Computed values

Task: estimate the transition-state theory on HSE06-D3(BJ)//r2SCAN+rVV10 result for the reaction Ru(tmm)(CO)3 → Ru(tmm)(CO)2* + CO (Ru(tmm)(CO)3 = tricarbonyl(trimethylenemethane)ruthenium) at a full inhibitor layer of acetic acid (bound by AcOH + OH* → C2H3O2* + H2O; 5.4 per nm²), less one molecule per cell, on amorphous Al2O3 with 7.2 OH per nm² (1.11 nm² cell, gas at 10 Pa) (remark: not checked against measurements; from a constrained structure, not a true saddle; one patch of a glass that a learned potential made; the reference layer relaxed to a lower form; the slab has a lower form; with estimated vibrations).
Answer: log10 of the surface reaction rate constant relative to the adsorbed state, k in s⁻¹, T = 250 °C -19.3

Q: What does HSE06 (relaxed in HSE06) give for N_O in low-density a-InGaZnO4 (5.53 g/cm³) (O site originally coordinated by Ga (1.87 Å) and three In (2.11, 2.24 and 2.42 Å)) (remark: a learned potential made the glass; not checked against measurements, and a related check on crystals missed; one site in one model; includes a lasting rearrangement of the glass)?
A: The donor ionization energy (+/0) is 0.19 eV, the charge-state transition level (+/-) referenced to the VBM is 1.85 eV and the charge-state transition level (+/0) referenced to the VBM is 2.30 eV.

Q: What does scalar-relativistic PBE0 give for the isolated neutral Cr–Sb diatomic system (most stable electronic state found, E = 0 for the dissociated atoms) (remark: not checked against measurements)?
A: The interaction energy at a separation of 0.3 Å is 7856.8 eV, the interaction energy at a separation of 0.35 Å is 5299.7 eV, the interaction energy at a separation of 0.4 Å is 3714.5 eV, the interaction energy at a separation of 0.45 Å is 2692.2 eV, the interaction energy at a separation of 0.5 Å is 1981.9 eV and the interaction energy at a separation of 0.6 Å is 1072.9 eV.

Q: What does r2SCAN give for the 84 O atoms in amorphous indium gallium zinc oxide with an atomic ratio of In:Ga:Zn = 1:1:4 (pristine, quenched model 2) (remark: not checked against measurements; a learned potential made the glass)?
A: The standard deviation of the initial-state O 1s core-level shift across atoms is 0.40 eV, the lowest initial-state O 1s core-level shift (CLS) with respect to the mean binding energy is -0.95 eV and the maximum initial-state O 1s binding-energy shift relative to the mean over these atoms is 1.30 eV.

Task: estimate the r2SCAN on r2SCAN+rVV10 geometries result for a surface Mo atom (bonded to 10 Mo, and to C and Ga of the adsorbate; 0.1 Å above the adsorbate-free surface's top heavy atom; one of 2 alike) beside the adsorbed product of the step GaMe3 → GaMe2* + Me* on pristine molybdenum (110) substrate (0.89 nm⁻² coverage) (remark: the product may have lower forms).
Answer: ground-state q_Bader(Mo) 0.24 e, Mo Bader charge (core-hole state, incl. hole charge) -0.22 e and spread of initial-state Mo 3d5/2 binding-energy shifts over like sites (maximum minus minimum) 0.08 eV

Q: What does r2SCAN give for cubic rhodium (Fm-3m) ([100] tensile test at a constant confining pressure of 8 GPa, other stresses relaxed, stress and strain measured from the hydrostatically compressed state) (remark: run without spin, though a magnetic state lies lower at the highest stress; past the first instability in r2SCAN)?
A: The [010] lateral strain at a longitudinal tensile strain of 12.5% is -3.1 %, the [010] lateral strain at a longitudinal tensile strain of 15% is -3.7 %, the [010] lateral strain at a longitudinal tensile strain of 17.5% is -4.3 %, the [010] lateral strain at a longitudinal tensile strain of 20% is -4.9 %, the [010] lateral strain at a longitudinal tensile strain of 22.5% is -5.3 % and the [010] lateral strain at a longitudinal tensile strain of 25% is -5.7 %.

Task: estimate the r2SCAN+rVV10 result for one CO molecule in amorphous SiO2 of low density (remark: not checked against measurements; the glass is a bond-switching model).
Answer: median permeation activation energy E_P (5 cells, maximum along the most favorable pathway through the glass, measured from the free gas) -0.14 eV, ZPVE-corrected permeation energy barrier (top of the easiest percolation path through the glass, free gas taken as zero, median over 5 cells) -0.11 eV, median diffusion activation energy E_D (5 cells, maximum along the most favourable pathway through the glass, measured from the most stable site) 0.19 eV and ZPE-corrected E_a for diffusion (energy maximum on the lowest-barrier route through the amorphous solid, relative to the deepest site, median of 5 cells) 0.19 eV

Q: What does transition-state theory on optB88-vdW//r2SCAN+rVV10 give for the reaction RuO4 → RuO3* + O* at a full inhibitor layer of acetic acid (bound by AcOH → C2H3O2* + ½ H2; 7.6 per nm²), less one molecule per cell, on clean (0001) surface of ruthenium (surface cell area 1.57 nm², p = 10 Pa) (remark: not checked against measurements; with estimated vibrations)?
A: The log10 of the reverse rate constant in s⁻¹ at 250 °C is 9.5.

Task: estimate the LAK on r2SCAN geometries result for an O atom (neighbours Ga at 1.80 Å (which has 4 O), Ga at 1.89 Å (3 O), Zn at 1.95 Å (5 O); 3.0 Å from the defect) at an O vacancy holding one H (charge -1; as H on metal; the missing O was bonded to 1 In, 1 Ga and 2 Zn; nearest metals Ga at 1.5 Å, In at 1.9 Å, Zn at 2.2 Å, In at 3.0 Å and In at 3.6 Å) in amorphous indium gallium zinc oxide with an atomic ratio of In:Ga:Zn = 2:1:2 (remark: such values missed their lab check; a learned potential made the glass; metals trap two of the electrons, and in HSE06 such forms are almost never as stable as charge +1).
Answer: C_Q (e²qQ/h) of ¹⁷O 4.65 MHz and asymmetry parameter η of the electric field gradient tensor 0.42

Task: estimate the r2SCAN+rVV10 result for the reaction O-H* + AsH3 → O-AsH2* + H2 on amorphous HfO2 film surface with an areal OH density of 6.7/nm² (1.19 nm² surface unit cell) (remark: one patch of a glass that a learned potential made).
Answer: Bader net atomic charge of the reacting O at the saddle point -1.24 e and Bader net atomic charge of the reacting As at the saddle point 1.05 e

Q: What does rev-vdW-DF2//r2SCAN+rVV10 give for the reaction AsH3(g) → AsH2* + H* (dissociative adsorption) at the two atoms of one dimer (bare Si and bare Si) on clean silicon (001) 2×1 surface under an equibiaxial in-plane strain of −3.0% (surface cell area 2.22 nm²) (remark: not checked against measurements)?
A: The adsorption energy of the reactant before it reacts (negative values mean binding) is -0.85 eV and the reaction energy relative to the separated reactants is -2.22 eV.

Q: What does optB88-vdW on rev-vdW-DF2 geometries give for an ordered monolayer of the sulfonic acid C4H10O3S (R-SO3H → RSO3* + ½ H2, R = butyl) on pristine (111) facet of Cu (packing density 4.55 molecules/nm², 1 per supercell) (remark: not checked against measurements)?
A: The ΔE_rxn per molecule (vs uncoated surface + gas, negative if favourable) is -1.52 eV.

Q: What does r2SCAN give for K_i in amorphous Zn2SiO4 (total cell charge +1, mean over cells of the lowest-energy site) (remark: a learned potential made the glass)?
A: The Bader charge on the K atom is 0.84 e and the total magnetic moment is 0 μB.

Q: What does CCSD(T)//ωB97X-D3(BJ) give for the gas-phase dissociative ionization e⁻ + Mo(MeCp) → Mo + MeCp⁺ + 2 e⁻ (remark: not checked against measurements; a ground state's spin is unsure)?
A: The 0 K thermochemical threshold energy is 10.36 eV.